Calculated properties

Compound & Space group & Theory & Remark & Density of states within about 0.2 eV of the Fermi level [states/eV per atom] \\
\hline
TiAg$_4$ & I4/m & HSE06 & doubtful: the average over energy may be far from the value at the Fermi level itself, and can even change the other way & 0.462 \\